formula & space group & method & result \\
\hline
Y$_4$SeS$_3$Te$_2$ & C2 & PET-OMAD-S (machine-learned potential) & highest zone-centre vibration of the computed cell 313.5 cm⁻¹; energy of mixing from Y2Se2Te and Y2S2Te in the Immm structure 3.836 meV/atom \\
TlInAl$_2$Po$_4$ & I422 & PET-MAD-S 1.6 (machine-learned potential) & highest zone-centre vibration of the computed cell 320.0 cm⁻¹ \\